{"formula": "TiRh4Ga3", "sg": "P4/mmm, #123", "xc": "DFT-r2SCAN", "single-crystal elastic constant C11 [GPa]": 309, "single-crystal elastic constant C12 [GPa]": 141, "single-crystal elastic constant C13 [GPa]": 198, "single-crystal elastic constant C33 [GPa]": 234, "single-crystal elastic constant C44 [GPa]": 92.1, "single-crystal elastic constant C66 [GPa]": 96.9}
{"formula": "Ba3Si2B6O16", "sg": "P-1", "xc": "r²SCAN+SOC", "r2SCAN+SOC band gap [eV]": 6.25}
{"formula": "YNi3B", "sg": "Imma, #74", "xc": "DFT-r2SCAN", "distance between the nearest nickel and boron atoms [Å]": 1.99, "distance between the nearest yttrium and boron atoms [Å]": 2.88}
{"formula": "Mn2CoAl", "sg": "F-43m, #216", "xc": "DFT-r2SCAN", "interband part of Im ε(ω) at a photon energy of 3 eV": 23, "interband part of Im ε(ω) at a photon energy of 5 eV": 7.2}
{"formula": "hexagonal La2O2S", "sg": "P-3m1", "xc": "DFT-r2SCAN", "n-type DOS effective mass [m_0]": 1.8, "effective DOS Nc (T = 300 K) [cm^-3]": 5.9e+19, "energy separation to the next conduction band [eV]": 1.17, "hole effective mass [m_0]": 1.8, "DOS effective mass m*_DOS (holes) [m_0]": 3.6, "effective density of states for holes at T = 300 K [cm^-3]": 1.7e+20}
{"formula": "K2Bi2SeS3", "sg": "P1, #1", "xc": "DFT-HSE06", "computed smallest direct gap [eV]": 2.08, "computed SOC-corrected band gap [eV]": 1.55, "computed smallest same-k valence-to-conduction gap with SOC [eV]": 1.55}
{"formula": "Ba3Ag4As4", "sg": "Immm, #71", "xc": "r²SCAN+rVV10", "mean Bader basin volume V_Bader of Ba [Å^3]": 25.5, "mean Bader basin volume V_Bader of Ag [Å^3]": 20.9, "mean Bader basin volume V_Bader of As [Å^3]": 27.1}
{"formula": "Ni4Si", "sg": "I4/m, #87", "xc": "DFT-r2SCAN", "formation energy [eV/atom]": -0.29}
{"formula": "Hg3SnSe2F6", "sg": "P-3m1, #164", "xc": "r²SCAN+rVV10", "ΔE_hull [meV/atom]": 61, "energy of cohesion [eV/atom]": 3.06, "density [g cm⁻³]": 6.95, "formation energy per atom including spin-orbit coupling [eV/atom]": -1.686}
{"formula": "Ag6PtF12", "sg": "R-3", "xc": "DFT-r2SCAN", "worst-axis ρ0λ [×10⁻¹⁶ Ω m²]": 133, "spin polarisation of the current [%]": -100}
{"formula": "Bi2Cu2O2TeSe", "sg": "P4mm, #99", "xc": "DFT-r2SCAN", "principal component of the electric field gradient at the copper site [×10²¹ V/m²]": 1.63, "quadrupole asymmetry parameter for copper": 0.05, "Cu quadrupolar coupling constant CQ (absolute value) [MHz]": 8.67, "highest-frequency Cu NQR line [MHz]": 4.34, "principal component of the electric field gradient at the oxygen site [×10²¹ V/m²]": 1.13, "quadrupole asymmetry parameter for oxygen": 0.38}
{"formula": "Ti3Ni4Ga2", "sg": "P-3m1, #164", "xc": "DFT-r2SCAN", "mean Bader basin volume V_Bader of Ti [Å^3]": 10.0, "mean Bader basin volume V_Bader of Ni [Å^3]": 14.2, "mean Bader basin volume V_Bader of Ga [Å^3]": 14.4}
{"formula": "C19H16N2O2S", "sg": "P-1", "xc": "r²SCAN+rVV10", "average Bader charge of C [e]": 0.20, "average Bader charge of H [e]": 0.06, "average Bader charge of O [e]": -1.18, "average Bader charge of N [e]": -1.26, "average Bader charge of S [e]": 0.20}
{"formula": "ScTa2O6", "sg": "P321, #150", "xc": "DFT-r2SCAN", "density of states at the Fermi level [per eV per atom]": 0.33}
{"formula": "ReOBr4", "sg": "I4/m, #87", "xc": "r²SCAN+rVV10", "interband part of Im ε(ω) at a photon energy of 3 eV": 2.0, "interband part of Im ε(ω) at a photon energy of 5 eV": 2.7}
{"formula": "Ba4AuSe3", "sg": "Pm-3m, #221", "xc": "DFT-HSE06", "computed band gap in one spin channel [eV]": 3.04}
{"formula": "Au2Sn", "sg": "Pnma, #62", "xc": "DFT-r2SCAN", "average Bader charge of Au [e]": -0.42, "average Bader charge of Sn [e]": 0.84}
{"formula": "Ba2N2Te", "sg": "C2/c, #15", "xc": "r²SCAN+rVV10", "magnetic moment [μB/atom]": 0.00}
{"formula": "lanthanum fluoride selenide", "sg": "P6_3/mmc, #194", "xc": "r²SCAN+rVV10", "distance between the nearest lanthanum and fluorine atoms [Å]": 2.50, "distance between the nearest lanthanum and selenium atoms [Å]": 2.98}
{"formula": "Dy2NiSn6", "sg": "Cmmm, #65", "xc": "DFT-r2SCAN", "mean Bader basin volume V_Bader of Dy [Å^3]": 18.4, "mean Bader basin volume V_Bader of Ni [Å^3]": 15.0, "mean Bader basin volume V_Bader of Sn [Å^3]": 27.4}
{"formula": "Sc3IrC4", "sg": "C2/m", "xc": "DFT-r2SCAN", "absorption cross section per unit volume of a small sphere in water from 400 to 700 nm [μm²/μm³]": 12, "absorption cross section per unit volume of a small sphere in water from 700 to 1350 nm [μm²/μm³]": 5.3}
{"formula": "Nb12NiIn3", "sg": "Pmmm, #47", "xc": "DFT-r2SCAN", "occupation n_5p per In atom": 2.3, "occupied In 5p band centre relative to EF [eV]": -2.68}
{"formula": "InGaAsP", "sg": "R3m, #160", "xc": "r²SCAN+rVV10", "n-type DOS effective mass [m_0]": 0.070, "effective DOS Nc (T = 300 K) [cm^-3]": 4.7e+17, "energy separation to the next conduction band [eV]": 1.22, "hole effective mass [m_0]": 0.36, "DOS effective mass m*_DOS (holes) [m_0]": 0.90, "effective density of states for holes at T = 300 K [cm^-3]": 2.2e+19}
{"formula": "La3Se2S", "sg": "I4/mmm, #139", "xc": "r²SCAN+rVV10", "principal component of the electric field gradient at the selenium site [×10²¹ V/m²]": 0.98, "quadrupole asymmetry parameter for selenium": 0.00, "principal component of the electric field gradient at the sulfur site [×10²¹ V/m²]": -1.15, "quadrupole asymmetry parameter for sulfur": 0.00, "S quadrupolar coupling constant CQ (absolute value) [MHz]": 1.93, "highest-frequency S NQR line [MHz]": 0.965}